First-principles data

| crystal | symmetry | case | method | remark | E_f [eV atom⁻¹] |
|---|---|---|---|---|---|
| ordered WS0.75Se1.25 | P3m1 | 15% unlike-species pairs, P3m1 ordering | PET-OMAD-S+D3(BJ) (machine-learned potential) | - | -0.7 |
| Eu2AuAsP | Cmc21 | - | PBE+U | - | -0.9 |
| Sn4SSe3 | Cm | - | rVV10 | doubtful: the k-mesh, or the interpolation on it, may be too coarse | -0.5 |
| Hf2ZrNbO8 | Pmm2 | - | revTPSS | doubtful: it includes the strain energy of another functional's geometry | -3.2 |